r²SCAN gives LiHf₃N₄ [I4/mmm] a minimum plasma frequency over polarization directions of 4.13 eV, a second-largest principal plasma energy ħω_p as a fraction of the largest of 1, a planar-surface αs of 49 %, a luminous transmittance in daylight (10 nm film) of 89 %, a plasmonic figure of merit −ε′/ε″ at 633 nm of 0.00 and a spectral reflectance at 633 nm of 21 %.